Calculations on Cu2TiSn (P4/mmm, No. 123) with r²SCAN yield a density of states at the Fermi level with spin-orbit coupling of 0.41 per eV per atom.